| Compound | Symmetry | Case | Method | Remark | Result |
|---|---|---|---|---|---|
| chalcopyrite CdGeAs2 | I-42d | (101) surface, ending in half a plane of As over Cd | r2SCAN+rVV10 | - | mean surface energy 0.76 J/m²; mean tensile surface stress averaged over directions 1.9 N/m |
| CaSnF6 | R-3 | F vacancy | HSE06 hybrid DFT | - | transition level above valence band (+1/0) 5.55 eV; transition level below conduction band (+1/0) 2.60 eV; transition level above valence band (0/-1) 6.13 eV; transition level below conduction band (0/-1) 2.02 eV |
| monoclinic HfO2 | P21/c | N on O's site next to Si on Hf's site | r2SCAN meta-GGA | - | metastable transition level above valence band (+2/+1) 1.37 eV; metastable transition level above valence band (+1/0) 1.48 eV; metastable transition level above valence band (0/-1) 1.27 eV |
| diopside (CaMgSi2O6) | C2/c | - | r2SCAN with HSE06 band edges | only lower bounds | p type limit above valence band 1.16 eV; n type limit below conduction band 1.23 eV |
| (110)-oriented AlCuGeSe₄ surface | I4̄, no. 82 | a half layer of AlSe₂ termination above Se | r2SCAN meta-GGA | - | outer atoms move out from slab middle (Se) -0.02 Å; outer atoms move out from slab middle (Al) -0.72 Å |
| pyrochlore yttrium digermanate | Fd3̄m, no. 227 | O self-interstitial, in the growth regime where the defect forms most readily | r2SCAN with HSE06 band edges | - | formation energy with Fermi level in mid gap 3.73 eV |
| ordered In₀.₅Ga₀.₅N | I4̄2d, no. 122 | Ga self-interstitial, Δμ from equilibrium with the host's decomposition products | r2SCAN with HSE06 band edges | further charges may be stable | formation energy with Fermi level in mid gap 2.83 eV |
| SrSeO3 | P21/m | (10-1) surface, ending in Se over 2 O | r2SCAN meta-GGA | - | outer atoms move out from slab middle (Se) 0.11 Å |